DFT results

Q: What does r2SCAN give for Zr2Co3Ni4 (space group Fmmm)?
A: The theoretical density is 8.55 g/cm3, the energy relative to competing phases is 14 meV/atom, the E_coh is 5.23 eV atom⁻¹ and the N(EF) is 0.61 per eV per atom.

Task: estimate the r2SCAN result for Ti15NbN16 (space group Im-3m).
Answer: volume 10 A^3/atom

Q: What does HSE06 give for ordered Ba0.5Sr0.5O (space group R-3m)?
A: The heat of formation is -2.6 eV atom⁻¹.

Q: What does the study of adsorption in HSE06+D4 (starting from r²SCAN+rVV10's structures) give for the ZnBe3Te4(102) surface (space group I-42m) (slab: large)?
A: The NH3 adsorption energy (HSE06+D4) is -1.72 eV.

Q: What does r2SCAN give for Sm3GaO6 (space group Cmc21)?
A: The shallow-donor binding energy in the hydrogenic effective-mass approximation is 45.4 meV, the donor Bohr radius is 11.2 Å and the effective static dielectric constant seen by a point charge is 14.0.

Q: What does r2SCAN give for NaYW2O8 (space group C2/m)?
A: The theoretical density is 6.62 g/cm3, the energy relative to competing phases is -37 meV/atom and the E_coh is 6.38 eV atom⁻¹.

Q: What does optB86b-vdW give for Ta2ReS6 (space group Cm)?
A: The volume is 18 A^3/atom.

Task: estimate the a search for surface states (r²SCAN) result for cristobalite-type BPO4 (space group I-4) (face: (1 0 0), atoms: as cut).
Answer: calculated total extent of surface states into the band gap 6.62 eV, calculated extent of occupied surface states into the band gap 3.11 eV and calculated extent of unoccupied surface states into the band gap 3.51 eV

Task: estimate the r²SCAN+rVV10 result for Ta2CrB2 (space group P4/mbm).
Answer: calculated E_gap 0.0 eV

Task: estimate the r2SCAN result for MnPt6Zn5 (space group Cmmm).
Answer: largest atomic magnetic moment 4.05 Bohr magnetons, net magnetization 0.00 T, absolute DOS spin polarization at EF 0.00 % and energy change from FM to the most stable non-FM ordering -10 meV per magnetic atom

Q: What does r2SCAN give for YPt2Zn9 (space group I41/amd)?
A: The theoretical density is 9.47 g/cm3, the energy relative to competing phases is 21 meV/atom, the E_coh is 2.83 eV atom⁻¹ and the N(EF) is 0.43 per eV per atom.

Q: What does HSE06 give for larsenite (PbZnSiO4)?
A: The calculated E_gap is 4.3 eV.